Computed values

1. hexagonal vanadium mononitride in P-6m2, Fe atom occupying a N lattice site, chemical potentials bounded by the elemental phases or spontaneous vacancy formation, competing compounds not considered: optB86b-vdW on r2SCAN geometries (remark: not checked against measurements) solution energy (V-rich, Fe from bulk Fe) 5.07 eV, solution energy (N-rich, Fe from bulk Fe) 7.81 eV
2. Ti3SiC2 in P63/mmc, interstitial Ga: optB86b-vdW on r2SCAN geometries (remark: not checked against measurements; it pushes an atom of Si off its site) solution energy (against bulk Ga) 1.26 eV
3. ZrSiO$_{4}$ in the amorphous state, one H2O molecule, lowest-energy site in one cell, centered 2.39 Å from the nearest atom of the pristine glass, shortest contact H–O 2.00 Å: r2SCAN on r2SCAN+rVV10 geometries (remark: not checked against measurements; a learned potential made the glass; bonds of the glass change; for the intact gas, which may also react with the glass) solution energy (from the free gas, negative if bound) -0.87 eV
4. cubic tungsten in Pm-3n, interstitial P, energetically favored site, phosphorus surrounded by 5 W, supplied by PH$_{3}$ decomposition giving off H$_{2}$: DFT-r2SCAN (remark: not checked against measurements) solution energy (without zero-point energy) 3.99 eV, solution energy (with zero-point energy) 3.83 eV
5. ZrB2 in P6/mmm, Ga on Zr's site: DFT-r2SCAN (remark: not checked against measurements; may not be converged with the cell's size) solution energy (against bulk Ga and bulk Zr) 5.29 eV
6. hexagonal molybdenum monocarbide in P-6m2, In atom occupying a C lattice site: DFT-r2SCAN (remark: not checked against measurements) solution energy (against bulk In and diamond) 9.35 eV
7. trigonal divanadium nitride in P-31m, interstitial Zn: optB86b-vdW on r2SCAN geometries (remark: not checked against measurements) solution energy (against bulk Zn) 5.12 eV
8. MgSiO$_{3}$ in the amorphous state, one H2O molecule, lowest-energy site in one cell, centered 2.45 Å from the nearest atom of the pristine glass, shortest contact H–O 1.81 Å: rev-vdW-DF2 on r2SCAN+rVV10 geometries (remark: not checked against measurements; a learned potential made the glass; bonds of the glass change; for the intact gas, which may also react with the glass) solution energy (from the free gas, negative if bound) -1.31 eV
9. cubic rhodium aluminide in Pm-3m, interstitial Ar, Ar(g) → Ar at the minimum-energy site, neighbors: 2 Al, 4 Rh: RPBE on rescaled r2SCAN geometries (remark: not checked against measurements; the small cell strains the interstitial, raising its energy) solution energy (without zero-point energy) 12.82 eV, solution energy (with zero-point energy from r2SCAN) 12.88 eV
10. single interstitial Co atom in a-Na$_{2}$Si$_{2}$O$_{5}$, total charge +1, E$_{F}$ halfway between the band edges, sample mean over cells with the metal at each cell's lowest-energy site: DD-PBE0 on r2SCAN geometries (remark: not checked against measurements; a learned potential made the glass) solution energy (against a free Co atom) -2.70 eV
11. cubic trimolybdenum silicide in Pm-3n, Ni atom occupying a Mo lattice site, chemical potentials bounded by the elemental phases or spontaneous vacancy formation, competing compounds not considered: PBEsol on r2SCAN geometries (remark: not checked against measurements) solution energy (Mo-rich, Ni from bulk Ni) 1.25 eV, solution energy (Si-rich, Ni from bulk Ni) 0.76 eV
12. cubic Mo-Al compound Mo$_{3}$Al in Pm-3n, Ag atom occupying an Al lattice site: RPBE on r2SCAN geometries (remark: not checked against measurements) solution energy (against bulk Ag and bulk Al) 2.48 eV
13. hexagonal molybdenum phosphide in P-6m2, Zr atom occupying a Mo lattice site: optB86b-vdW on r2SCAN geometries (remark: not checked against measurements) solution energy (against bulk Zr and bulk Mo) -0.77 eV
14. cubic nickel disilicide in Fm-3m, Ta atom occupying a Ni lattice site, chemical potentials bounded by the elemental phases or spontaneous vacancy formation, competing compounds not considered: RPBE on r2SCAN geometries (remark: not checked against measurements) solution energy (Ni-rich, Ta from bulk Ta) 2.67 eV, solution energy (Si-rich, Ta from bulk Ta) 1.73 eV
15. single Mg interstitial in H-free a-SiOC containing 9% C, charge state q = 0, lowest-energy site per supercell, averaged over supercells: PBEsol on r2SCAN geometries (remark: not checked against measurements; the glass is a bond-switching model) solution energy (against bulk Mg) -0.30 eV, solution energy (against a free Mg atom) -2.02 eV
16. added indium atom in amorphous SiOₓ at x = 1.75, total charge +3, E$_{F}$ halfway between the band edges, sample mean over cells with the metal at each cell's lowest-energy site: HSE06 on r2SCAN geometries (remark: not checked against measurements; the glass is a bond-switching model) solution energy (against a free In atom) 3.35 eV
17. orthorhombic dinickel silicide in Pnma, Cr atom occupying a Si lattice site: PBEsol on r2SCAN geometries (remark: not checked against measurements) solution energy (against bulk Cr and bulk Si) 2.45 eV
18. hexagonal titanium diboride in P6/mmm, interstitial C, most stable configuration, 2 B neighboring C, off-lattice host B, C chemical potential from CH$_{4}$ (reactant) and H$_{2}$ (product): DFT-r2SCAN (remark: not checked against measurements) solution energy (without zero-point energy) 7.55 eV, solution energy (with zero-point energy) 7.04 eV
19. single interstitial Ir atom in a-GeSe$_{2}$, total charge -1, E$_{F}$ halfway between the band edges, sample mean over cells with the metal at each cell's lowest-energy site: DFT-r2SCAN (remark: not checked against measurements; a learned potential made the glass; the guest binds to a flaw of the glass in some cells) solution energy (against bulk Ir) -0.50 eV, solution energy (against a free Ir atom) -7.60 eV
20. extra Ir atom in methyl-doped organosilicate glass (SiCOH) at one CH3 to three Si, total charge +1, E$_{F}$ halfway between the band edges, sample mean over cells with the metal at each cell's lowest-energy site: HSE06 on r2SCAN geometries (remark: not checked against measurements; the glass is a bond-switching model) solution energy (against a free Ir atom) -2.14 eV
21. orthorhombic molybdenum mononitride in Pnma, C bound to the N vacancy, C uptake from CH$_{4}$ with H$_{2}$ evolution, at a site bordered by 6 Mo, counting the cost of creating the vacancy by moving one N to its elemental phase: RPBE on rescaled r2SCAN geometries (remark: not checked against measurements; the defect's cell may have distorted, which slightly raises its energy) solution energy (without zero-point energy) 1.91 eV, solution energy (with zero-point energy from r2SCAN) 1.37 eV
22. tetragonal titanium aluminum nitride TiAlN$_{2}$ in I4$_{1}$/amd, I bound to the Ti vacancy, I next to 6 N and 3 Ti, one Al atom moved from its own site to a site of Ti, including the vacancy's formation, I taken from HI with release of H2, removed Ti referred to the pure element: PBEsol on rescaled r2SCAN geometries (remark: not checked against measurements) solution energy (without zero-point energy) 11.81 eV, solution energy (with zero-point energy from r2SCAN) 11.84 eV
23. hexagonal titanium aluminum carbide Ti$_{2}$AlC in P6$_{3}$/mmc, Pd atom occupying a Ti lattice site: DFT-r2SCAN (remark: not checked against measurements) solution energy (against bulk Pd and bulk Ti) 2.29 eV
24. single interstitial K atom in a-W$_{39}$Si$_{23}$N$_{38}$, largest interstitial voids as initial sites, relaxed, arithmetic mean over sites: PBEsol on r2SCAN geometries (remark: not checked against measurements; a learned potential made the glass; the glass settled further at some sites) solution energy (against bulk K) 0.16 eV